Calculated properties

| Compound | Symmetry | System | Method | Remark | Result |
|---|---|---|---|---|---|
| TiCu2 | P6/mmm | - | SevenNet-l3i5 (machine-learned potential) | - | bulk modulus 136 GPa |
| Mg7S2Se3Te2 | R3m | - | r²SCAN | - | E_f -1.37 eV atom⁻¹ |
| CdZn3S2Te2 | Pm | - | LMBJ | - | conduction-band effective mass 0.24 m_e |
| trigonal Hg3S8Zn5 | No. 156 | - | PBEsol | - | computed minimum vertical band gap 0.341 eV |
| hexagonal Pt5W | No. 189 | uniaxial strain ε = +1% along [1-100] | PBEsol | - | lowest zone-centre optic mode frequency (negative when imaginary) 78.35 cm⁻¹ |
| tetragonal MnSi2W5 | No. 115 | - | HSE06 | - | average volume per atom 14.1 A^3/atom |
| Hf2PtS6 | P-3m1 | +2% uniaxial strain along [11-20], other dimensions held | r2SCAN50+SOC | - | computed VBM–CBM gap 3.93 eV |
| KRb2Sc3Te6 | Cm | - | HSE06 | doubtful: it includes the strain energy of another functional's geometry | enthalpy of mixing ΔH_mix from the R3m end members RbScTe2 and KScTe2 1.909 meV/atom |
| GaB2NP2 | P3m1 | - | AM05 | - | computed minimum vertical band gap 1.032 eV |
| triclinic AgInSeSnTe3 | No. 1 | - | PBE0-1/3 | - | computed VBM–CBM gap 2.61 eV |
| trigonal HgMgTe4Zn2 | No. 156 | under biaxial strain of -3% in the (0001) plane, other dimensions fixed | PBE0 | - | computed VBM–CBM gap 2.08 eV |
| tetragonal Sb2Se | No. 129 | - | rev-vdW-DF2 | without LO-TO splitting | highest-frequency Γ mode without LO–TO splitting 143 cm⁻¹ |
| tetragonal PPt3Sr | No. 107 | lattice fixed to that of CaPt3P | WC | - | electronic DOS in a window of about ±0.2 eV centered on the Fermi energy 0.609 states/eV per atom |
| trigonal Ga3In3N8Sc2 | No. 156 | - | LDA | - | conduction-band effective mass 0.16 m_e |
| monoclinic Ga2O4Sr | No. 11 | lattice fixed to that of SrIn2O4 | r²SCAN | - | lowest zone-centre optic mode frequency (negative when imaginary) -169.8 cm⁻¹; mean electronic dielectric constant ε_∞ 3.794; long-wavelength refractive index n_∞ averaged over polarisation directions 1.948 |
| tetragonal GaMnSn | No. 107 | (001) plane strained biaxially by +1.5% | PBEsol+DMFT | - | largest persistent d-electron local moment in the paramagnet 3.190 μB; max. d-shell μ_inst 3.410 μB |